Q: What does r²SCAN-D4/SMD//B3LYP-D4 give for the aqueous cleavage of the Si-Si bond of Si(SiH3)(OH)2-SiH3 (a cluster model of silicon) by water (helped by H3PO4) (3 further explicit waters, etchant at 1 mol/L, an alternative to the lowest path found, associative path) (remark: this method missed its lab check)?
A: The largest free energy barrier at 25 °C measured from the reactants or any preceding minimum is 88.2 kJ mol⁻¹.

Q: What does ωB97M-V//ωB97X-D3(BJ) give for the gas-phase dissociative ionization e⁻ + CF3I → CF3⁺ + I + 2 e⁻?
A: The minimum energy thermochemically required for the reaction at 0 K is 11.18 eV.

Task: estimate the PBE0-D3(BJ)//ωB97X-D3(BJ) result for the reactant complex of the gas-phase reaction HfI4 + SiCl(OSiH3)3 → HfClI3 + SiI(OSiH3)3 (singlet; second reactant: a molecular model of a chloride; surface modeled: silica) (remark: not checked against measurements).
Answer: 298 K enthalpy referenced to the isolated reactants -37.4 kJ mol⁻¹

Task: estimate the DFT-r2SCAN result for an O atom (bonded to 1 In and 2 Ga; 2.96 Å from the defect) at interstitial H (charge -1; as H on metal; nearest metals In at 1.8 Å, Ga at 2.7 Å, In at 2.8 Å, Ga at 2.9 Å and Ga at 3.1 Å) in amorphous ternary oxide containing indium and gallium in a mole ratio of 1 to 1 (remark: not checked against measurements; a learned potential made the glass; usually not the lowest form at this charge; without the cell's charged background, about 0.2 eV higher per unit of positive charge; with the core hole its sign may differ).
Answer: initial-state O 1s core-level shift (CLS) from the mean O binding energy in the defect-free film -0.14 eV and O 1s BE shift (initial state only, same atom, defective minus pristine) -0.04 eV